DFT results

an extra Cs atom in amorphous fluorosilicate glass (SiOF) with 7% F (charge +1, mean over cells' lowest sites) was studied in r2SCAN meta-GGA (remark: this method missed its lab check; the glass is a bond-switching model), where its distance from Cs to its nearest atom equals 3.03 Å.
an extra Cs atom in hydrogenated amorphous silicon nitride (SiN:H) with 20% H (charge +1, mean over cells' lowest sites) was studied in r2SCAN meta-GGA (remark: this method missed its lab check; the glass is a bond-switching model; the guest binds to a flaw of the glass in some cells), where its distance from Cs to its nearest atom equals 2.66 Å.